[LAK on r2SCAN geometries] amorphous InGaZnO4 of low density (4.75 g/cm³), Ga atom (neighbours O at 1.82, 1.88 and 1.91 Å; H at 1.55 Å; nearest metal Zn at 2.96 Å; 1.55 Å from the defect) at an O vacancy holding one H (charge -1; as H on metal; the missing O was bonded to 2 In and 1 Ga; nearest metals Ga at 1.7 Å, In at 2.6 Å, Ga at 3.2 Å, Zn at 3.3 Å and In at 3.5 Å) (remark: such values missed their lab check; a learned potential made the glass; it may ionize in a larger cell; metals trap two of the electrons, and in HSE06 such forms are almost never as stable as charge +1): ⁷¹Ga NMR quadrupolar coupling parameter C_Q = -26.7 MHz, electric-field-gradient (EFG) asymmetry η = 0.10